Within DFT-PBEsol, LiAgSe in F-43m, no. 216 is found to have a cell volume per atom of 19.1 Å³ per atom.

CsRbTl2Hg2S4 in P2, no. 3 was studied in N12, where its cell volume per atom equals 39.3 Å³ per atom.

InAlAsSb in Pmm2, no. 25 (-2.4% biaxial strain in the (100) plane) was studied in DFT-PBEsol, where its cell volume per atom equals 27.5 Å³ per atom.

Within PET-OMat-S (machine-learned potential), Ag2AuIn in P4/mmm, no. 123 is found to have a cell volume per atom of 19.0 Å³ per atom.